First-principles data

With DFT (PBEsol), we obtain for Mg2ZnBN3 [No. 194] a harmonic average of the effective mass of holes over crystal directions of 0.436 m0, an isotropic shear modulus μ (Hill approximation) of 39.53 GPa, a Young's modulus (Voigt–Reuss–Hill average) of 106.6 GPa, a c11 of 185.8 GPa and a c12 of 96.62 GPa. Calculations on Cd3BeSe4 [No. 160] with rVV10 yield a harmonic average of the effective mass of holes over crystal directions of 0.184 m0. Calculations on tin carbide [No. 186] (+1.6% uniaxial strain along [11-20]) with DFT (LDA) yield a harmonic average of the effective mass of holes over crystal directions of 0.229 m0, a ΔE vs. the undeformed cell of 2.907 meV atom⁻¹ and a uniaxial stress σ (positive in tension) of 3.676 GPa. With r2SCAN+D3(BJ), we obtain for C10H9BrClNO2 [P21] (at 2 GPa) a harmonic average of the effective mass of holes over crystal directions of 3.198 m0. Calculations on AgCNSe [No. 58] (-1.2% biaxial strain in the (010) plane) with DFT (PBEsol) yield a harmonic average of the effective mass of holes over crystal directions of 0.598 m0, a ΔE vs. the undeformed cell of 0.855 meV atom⁻¹ and a mean in-plane normal stress in the tension-positive convention of -0.433 GPa. With DFT (PBEsol), we obtain for Zn2GaBiO6 [R3] (remark: doubtful: the gap is so narrow that the bands may be inverted) a harmonic average of the effective mass of holes over crystal directions of 2.304 m0. With MS1, we obtain for C6H12N3OP [No. 160] (at 8 GPa) a harmonic average of the effective mass of holes over crystal directions of 1.866 m0. Calculations on carbon diselenide [No. 205] with vdW-DF2 yield a harmonic average of the effective mass of holes over crystal directions of 1.387 m0.